With r²SCAN, we obtain for the (111) surface of L12 TiIr3 in Pm-3m (4.4 Å film) a ⟨d_NN⟩ of 2.565 Å, a slab thickness d between the centres of the outermost atoms of 2.084 Å and a minimum distance between any two atoms of 2.565 Å.
Calculations on the (11-20) surface of Hf3N in P6322 (8.3 Å film) with r²SCAN yield a ⟨d_NN⟩ of 2.170 Å, a slab thickness d between the centres of the outermost atoms of 7.048 Å and a minimum distance between any two atoms of 2.056 Å.
Calculations on the (100) surface of Ta8Nb3 in C2/m (7.7 Å film) with r²SCAN yield a ⟨d_NN⟩ of 2.699 Å, a slab thickness d between the centres of the outermost atoms of 6.390 Å and a minimum distance between any two atoms of 2.615 Å.
With r²SCAN, we obtain for the (100) surface of BaMgPt2Al in I-4m2 (4.3 Å film) a ⟨d_NN⟩ of 2.610 Å, a slab thickness d between the centres of the outermost atoms of 3.617 Å and a minimum distance between any two atoms of 2.403 Å.